formula	symmetry	system	method	remark	E$_{f}$ [eV]
In$_{2}$Ga$_{3}$Al$_{2}$Sb$_{7}$	Imm2, orthorhombic	neutral aluminum-on-antimony antisite (site 5 of 7), 28-atom cell, from the pure elements	HSE06	doubtful: it includes the strain energy of another functional's geometry	2.14